DFT results

- Al-O bond scission by aqueous OH⁻ in Al(OH)2(H2O)-OSi(OH)3 (a model cluster for Al silicate), hydrolytic pathway, 1 M etchant, 3 added explicit waters: PBE0-D3(BJ)/SMD//B3LYP-D4 (remark: this method missed its lab check; the metal has fewer neighbors than in many solids, so may react far more easily than its film; the metal may hold too few waters; ωB97M-V's barriers on metals are below measured ones; forms with a further bridge, which can be much lower, were left out) effective activation Gibbs energy at 25 °C (maximum rise above the lowest preceding minimum, reactants included) 58.6 kJ/mol, log10(k_Eyring/s⁻¹) per bond at 25 °C with 1 mol/L etchant 2.5
- reaction of the HF2⁻ anion with SiH2(GeH3)–GeH3 (model compound for SiGe) that cleaves the Si–Ge linkage in water, 1 extra explicit H2O, etchant concentration 1 mol/L, stepwise via adduct: ωB97M-V/SMD//B3LYP-D4 (remark: this method missed its lab check; a lower path may exist; with so few waters the barrier may be far off; ωB97M-V's barriers for Ge and SiGe are far above those from measured etch rates) effective activation Gibbs energy at 25 °C (maximum rise above the lowest preceding minimum, reactants included) 96.7 kJ/mol, log10(k_Eyring/s⁻¹) per bond at 25 °C with 1 mol/L etchant -4.1, log_10 of the per-bond second-order Eyring rate constant (M⁻¹ s⁻¹) at 25 °C in the dilute limit -4.1
- aqueous cleavage of the Si-O bond of Si(OSiH3)2(CH3)-OSiH3 (a cluster model of a low-k organosilicate) by water (helped by acetic acid), 3 added explicit waters, c(etchant) = 1 mol/L, associative path instead of the lowest path located: ωB97M-V/SMD//B3LYP-D4 (remark: this method missed its lab check) effective activation Gibbs energy at 25 °C (maximum rise above the lowest preceding minimum, reactants included) 103.6 kJ/mol
- aqueous cleavage of the Sn-O bond of Sn(OH)3-OIn(OH)2(H2O) (a cluster model of an oxide of In, Ga, Zn or Sn, such as IGZO or ITO) by H2O2 (keeping its O-O bond), 3 additional explicit water molecules, 1 M etchant, pathway in which the metal first binds the incoming group: ωB97M-V/C-PCM//B3LYP-D4 (remark: this method missed its lab check; the metal has fewer neighbors than in many solids, so may react far more easily than its film; the metal may hold too few waters; ωB97M-V's barriers on metals are below measured ones; forms with a further bridge, which can be much lower, were left out) effective activation Gibbs energy at 25 °C (maximum rise above the lowest preceding minimum, reactants included) 53.8 kJ/mol, log10(k_Eyring/s⁻¹) per bond at 25 °C with 1 mol/L etchant 3.4
- Si–N bond cleavage in Si(CH3)(NH2)2-NHSiH3 (SiCN cluster model) by HF2⁻ and NH4⁺ in aqueous solution, 3 additional explicit water molecules, 1 M preassociated etchant, associative pathway: LC-ωPBE-D3(BJ)/SMD//B3LYP-D4 (remark: this method missed its lab check; probably overstates the barrier, as another protonated group would leave first; another path, with a much lower barrier, may be taken instead; ωB97M-V's Si-N barriers are far below those from measured etch rates) effective activation Gibbs energy at 25 °C (maximum rise above the lowest preceding minimum, reactants included) 38.4 kJ/mol, log10 of the per-bond transition state theory rate in s⁻¹ at 25 °C with 1 M preformed etchant complex 6.1
- aqueous cleavage of the Si-H bond of Si(OSiH3)2(SiH3)-H (a cluster model of silicon's native oxide) by HF with H3O⁺, 3 additional explicit water molecules, 1 M preassociated etchant, associative pathway: ωB97M-V/SMD//B3LYP-D4 (remark: this method missed its lab check) effective activation Gibbs energy at 25 °C (maximum rise above the lowest preceding minimum, reactants included) 83.4 kJ/mol, log10 of the per-bond transition state theory rate in s⁻¹ at 25 °C with 1 M preformed etchant complex -1.8
- HF2⁻-induced Si–Si cleavage of SiH2(SiH3)-SiH3 in water (cluster model for Si), no further explicit waters, etchant at 1 mol/L, associative path: LC-ωPBE-D3(BJ)/SMD//B3LYP-D4 (remark: this method missed its lab check; with so few waters the barrier may be far off) effective activation Gibbs energy at 25 °C (maximum rise above the lowest preceding minimum, reactants included) 95.6 kJ/mol, log10(k_Eyring/s⁻¹) per bond at 25 °C with 1 mol/L etchant -4.0
- reaction in water of the HF2⁻ anion with the silicon nitride model compound Si(NH2)2F-NHSiH3 to break the Si–N bond, associative pathway, 6 additional explicit waters, etchant concentration 1 mol/L: PBE0-D3(BJ)/SMD//B3LYP-D4 (remark: this method missed its lab check; probably overstates the barrier, as another protonated group would leave first; another path, with a much lower barrier, may be taken instead; ωB97M-V's Si-N barriers are far below those from measured etch rates) activation free energy at 25 °C (largest rise from the reactants or any earlier minimum, on or off the pathway) 60.3 kJ/mol, log10(k_Eyring/s⁻¹) per bond at 25 °C with 1 mol/L etchant 2.2
- Si–Si bond-breaking reaction between HF and the silicon model molecule SiH3-SiH3 in H2O solution, associative pathway, 2 additional explicit waters, etchant concentration 1 mol/L: ωB97M-V/C-PCM//B3LYP-D4 (remark: this method missed its lab check) effective activation Gibbs energy at 25 °C (maximum rise above the lowest preceding minimum, reactants included) 137.0 kJ/mol, log10(k_Eyring/s⁻¹) per bond at 25 °C with 1 mol/L etchant -11.2
- the aqueous oxidation of the Si-Si bond of SiH2(OH)-SiF3 (a cluster model of silicon) by HO2⁻, 3 further explicit waters, etchant at 1 mol/L, multistep oxidation: ωB97M-V/SMD//B3LYP-D4 (remark: this method missed its lab check; counts from a minimum that may not be reached) activation free energy at 25 °C (largest rise from the reactants or any earlier minimum, on or off the pathway) 65.1 kJ/mol, log10(k_Eyring/s⁻¹) per bond at 25 °C with 1 mol/L etchant 1.4
- attack of acetic acid on the Si-N bond of the silicon nitride model cluster Si(NHSiH3)2F-NHSiH3 in aqueous solution, cleaving that bond, 3 added explicit waters, c(etchant) = 1 mol/L, associative path instead of the lowest path located: r²SCAN-D4/SMD//B3LYP-D4 (remark: this method missed its lab check; ωB97M-V's Si-N barriers are far below those from measured etch rates) effective activation Gibbs energy at 25 °C (maximum rise above the lowest preceding minimum, reactants included) 52.5 kJ/mol
- Si–H bond breaking in the silicon cluster model Si(SiH3)2F–H by the OH⁻ anion and N(CH3)4⁺ cation in aqueous solution, 3 additional explicit water molecules, 1 M preassociated etchant, associative pathway: LC-ωPBE-D3(BJ)/SMD//B3LYP-D4 (remark: this method missed its lab check) effective activation Gibbs energy at 25 °C (maximum rise above the lowest preceding minimum, reactants included) 50.1 kJ/mol, log10 of the per-bond transition state theory rate in s⁻¹ at 25 °C with 1 M preformed etchant complex 4.0